## Mn2Co4Au2N (I4/mmm, #139)
PBEsol results
volume: 11.5 Å³/atom